First-principles data

polar o-phase (Pca21) HfO$_{2}$ (100) film with 6 layers of metal ions and vacuum on both sides, bulk P along [001], H$_{2}$O surface density of 2 per 25 Å² on each of the two faces
functional: r²SCAN+rVV10
remark: not checked against measurements; sensitive to the arrangement of H; the k-mesh can miss a band edge
average bulk-based EA of the two surfaces: 1.25 eV

polar o-phase (Pca21) Hf$_{0.5}$Zr$_{0.5}$O$_{2}$ (011) film with 4 layers of metal ions and vacuum on both sides, polar axis along c, alternating Hf and Zr planes, 3 H$_{2}$O adsorbed on each surface and 1 H⁺ transferred from the positive to the negative surface per 37 Å² cell
functional: one-shot HSE06 on r²SCAN+rVV10 orbitals and geometries
remark: not checked against measurements; sensitive to the arrangement of H; the k-mesh can miss a band edge
χ (bulk CBM, P⁺ surface): 1.83 eV
E$_{vac}$ − E$_{CBM}$(bulk) at the negative polar face: 0.99 eV

polar o-phase (Pca21) ZrO$_{2}$ (111) film with 3 layers of metal ions and vacuum on both sides, bulk P along [001], H$_{2}$O surface density of 4 per 46 Å² on each of the two faces
functional: r²SCAN+rVV10
remark: not checked against measurements; some molecules are loosely bound and turn easily; sensitive to the arrangement of H; the k-mesh can miss a band edge
χ (bulk CBM, P⁺ surface): 1.21 eV
E$_{vac}$ − E$_{CBM}$(bulk) at the negative polar face: 1.71 eV